{"formula": "hexagonal V₂AlC", "sg": "P6₃/mmc", "case": "oxygen trapped by the vanadium vacancy", "xc": "PBEsol on rescaled r2SCAN geometries", "remark": "not checked against measurements", "log10 of the vacancy-to-host-atom ratio at which half of the oxygen is trapped at 100 °C": -5.6, "log10 of the vacancy-to-host-atom ratio at which half of the oxygen is trapped at 400 °C": -3.4, "log10 of the vacancy-to-host-atom ratio at which half of the oxygen is trapped at 800 °C": -2.3}
{"formula": "amorphous TiSi₂O₆ network", "case": "one He atom, at one cell's bottleneck, in a ring of 3 Ti, 3 Si and 6 O atoms, centred 2.24 Å from the nearest atom of the undisturbed glass, closest contact He to O 2.38 Å, at the transition state", "xc": "r2SCAN+rVV10", "remark": "a learned potential made the glass", "rigid-host harmonic ω_max of the guest [1/cm]": 410, "ω_harm of the guest (2nd highest mode, fixed host) [1/cm]": 380}